Ca9Te2SeC9 (P-62m); GGA-PBEsol; volume per atom 19 A^3/atom